DFT results

Q: What does DFT-r2SCAN give for the H-doped Σ9 (114)[1-10] symmetric tilt grain boundary in bcc W (at interstitial sites, 4.69 atoms nm⁻² of solute)?
A: The shortest H-W contact is 1.96 Å, the H solute Bader net charge is -0.43 e and the Δδ_n (normal expansion, relative to clean GB) is 0.07 Å.